Calculated properties

compound, case, theory, remark, interlayer sliding energy relative to the AbbA BcA registry [meV per unit cell], vertical distance between the nearest atomic planes of adjacent layers [Å], potential step (top vacuum minus bottom vacuum) [mV]
parallel bilayer of MgBr2 on GaSe in AbbA AbC stacking, "stacking sequence read from the bottom up, capital letters denote anions, lattice-matched by strain", r²SCAN+rVV10, not checked against measurements, 55.82, 3.933, 33.2
bilayer of HfSSe (Se-Hf-S from the bottom) on GaSe in AbbA AbC stacking, "stacking sequence read from the bottom up, capital letters denote anions, lattice-matched by strain", r²SCAN+rVV10, not checked against measurements, 71.11, 3.840, -28.5